Calculations on rhombohedral As2SSe2 in R-3m, No. 166 (-1.5% biaxial strain in the (0001) plane) with B1WC yield a calculated Eg^dir of 1.129 eV.

Calculations on tetragonal As4CdGe2Mg in I-4, No. 82 (-1% uniaxial strain along [100]) with GGA-PBEsol yield a calculated Eg^dir of 0.285 eV.